rVV10 run on CH6BF4N3 (R3m), at 2 GPa finished: lowest optical-branch frequency at the BZ center (negative for an imaginary mode) = 53.23 cm^-1
Stillinger-Weber (force field) run on ordered HgS0.75Se0.25 (P3m1) finished: lowest optical-branch frequency at the BZ center (negative for an imaginary mode) = 35.09 cm^-1
r²SCAN+rVV10 run on MoMgO4 (C2/c) finished: lowest optical-branch frequency at the BZ center (negative for an imaginary mode) = 111.7 cm^-1
HSE06 run on Al3Ga2PdHg3 (P-62m) finished: lowest optical-branch frequency at the BZ center (negative for an imaginary mode) = 34.67 cm^-1
r2SCAN run on AgGdS2 (R-3m) finished: lowest optical-branch frequency at the BZ center (negative for an imaginary mode) = 36.69 cm^-1
PBEsol run on Sr2GaP2O8F2 (P21/c), -0.75% biaxial strain in the (001) plane finished: lowest optical-branch frequency at the BZ center (negative for an imaginary mode) = 58.23 cm^-1
PBEsol run on Ta7YO19 (P-6c2), (0001) in-plane biaxial strain of +1% finished: lowest optical-branch frequency at the BZ center (negative for an imaginary mode) = 39.83 cm^-1, direction-averaged optical dielectric constant = 5.566, n∞ (orientational average) = 2.359, birefringence (ne − no) = 0.059
PBEsol run on ZnPdNiLa2 (Imm2) finished: lowest optical-branch frequency at the BZ center (negative for an imaginary mode) = 77.30 cm^-1
SevenNet-0 (machine-learned potential) run on VWSi4C6 (P3m1) finished: lowest optical-branch frequency at the BZ center (negative for an imaginary mode) = 62.39 cm^-1
MACE-MPA-0 (machine-learned potential) run on AlY3Te6 (R-3) finished: lowest optical-branch frequency at the BZ center (negative for an imaginary mode) = 53.08 cm^-1
PBEsol run on NiAgSn2 (P21/m) finished: lowest optical-branch frequency at the BZ center (negative for an imaginary mode) = 60.81 cm^-1
HSE06+D3(BJ) run on C4H10N2O4 (P212121), at 8 GPa finished: lowest optical-branch frequency at the BZ center (negative for an imaginary mode) = 52.41 cm^-1
PET-OMat-S (machine-learned potential) run on In2Al3N2Sb3 (Cm) finished: lowest optical-branch frequency at the BZ center (negative for an imaginary mode) = 56.61 cm^-1
PET-OMat-S (machine-learned potential) run on Sn2Au2Ce (I4/mmm) (remark: doubtful: it relaxed to a cell whose proportions differ from the given one's by over 8%) finished: lowest optical-branch frequency at the BZ center (negative for an imaginary mode) = -58.94 cm^-1
PBEsol run on InNbTaGe (P-3m1) finished: lowest optical-branch frequency at the BZ center (negative for an imaginary mode) = 53.44 cm^-1
PET-OMat-S+D3(BJ) (machine-learned potential) run on CdN3 (P2_1/c) finished: lowest optical-branch frequency at the BZ center (negative for an imaginary mode) = 33.96 cm^-1
PBEsol run on V3Ge (Pm-3n), on the lattice of V3Sn finished: lowest optical-branch frequency at the BZ center (negative for an imaginary mode) = 107.6 cm^-1
PET-OMat-S (machine-learned potential) run on Ga5AgSeS7 (R3m) finished: lowest optical-branch frequency at the BZ center (negative for an imaginary mode) = 38.57 cm^-1
PBEsol run on AgNbHf (I4mm) finished: lowest optical-branch frequency at the BZ center (negative for an imaginary mode) = 86.17 cm^-1
PBEsol run on ZnNiY2 (P4/mmm) finished: lowest optical-branch frequency at the BZ center (negative for an imaginary mode) = 94.29 cm^-1
HSE06 run on willemite-type Zn2GeO4, under uniaxial strain of -1% in the [0001] direction finished: lowest optical-branch frequency at the BZ center (negative for an imaginary mode) = 68.14 cm^-1
PET-OMat-S (machine-learned potential) run on NiTiGe (P-62m) finished: lowest optical-branch frequency at the BZ center (negative for an imaginary mode) = 82.38 cm^-1
PET-OMat-S (machine-learned potential) run on Co2Li5S4Br (Imm2) finished: lowest optical-branch frequency at the BZ center (negative for an imaginary mode) = 56.64 cm^-1
PBEsol run on BiLaBa2O6 (R-3) finished: lowest optical-branch frequency at the BZ center (negative for an imaginary mode) = 29.63 cm^-1
SevenNet-0 (machine-learned potential) run on GaMnHf4 (P4/mcc) finished: lowest optical-branch frequency at the BZ center (negative for an imaginary mode) = 58.37 cm^-1
r²SCAN+D3(BJ) run on C14H14N4O6 (P-1), uniaxial strain ∥ [100]: +3%, transverse dimensions constant finished: lowest optical-branch frequency at the BZ center (negative for an imaginary mode) = 45.10 cm^-1
MACE-MPA-0 (machine-learned potential) run on Pu (Fddd), (010) in-plane biaxial strain of +3.6% finished: lowest optical-branch frequency at the BZ center (negative for an imaginary mode) = 127.0 cm^-1
MACE-MPA-0 (machine-learned potential) run on Ge2Bi2Te5 (Cm) finished: lowest optical-branch frequency at the BZ center (negative for an imaginary mode) = -84.74 cm^-1
MACE-MPA-0 (machine-learned potential) run on ZnBa4O5 (I4) finished: lowest optical-branch frequency at the BZ center (negative for an imaginary mode) = -144.5 cm^-1
MACE-MPA-0 (machine-learned potential) run on PtCuPS2 (Cmc21) finished: lowest optical-branch frequency at the BZ center (negative for an imaginary mode) = 75.02 cm^-1
PET-OMAD-S (machine-learned potential) run on ordered Hf3Sn0.5Si0.5 (Pm-3) finished: lowest optical-branch frequency at the BZ center (negative for an imaginary mode) = 58.99 cm^-1
rVV10 run on SiHBr3 (P6_3) finished: lowest optical-branch frequency at the BZ center (negative for an imaginary mode) = 35.35 cm^-1